First-principles data

DFT-r2SCAN gives a Si dangling bond (backed by two Si and one O) near the interface of SiO2 on Si(001) (model 3) (0.7 Å into the Si from interface 2, total charge +1, reaction: Si-H + H on an anion → bare Si + H2) (remark: one path at one site in one model; the H2 is bound to the site; the same calculation in HSE06 missed its lab check) an E_IS − [E(DB⁰) + E(H₂, gas) + E(h⁺ at Si VBM)] of 0.09 eV, a saddle-point energy measured from the separated neutral dangling bond, H₂ in vacuum and a hole at the valence band maximum of silicon of 0.24 eV and an E_FS relative to isolated DB⁰ + H₂(g) + h⁺ at the Si VBM of 0.18 eV.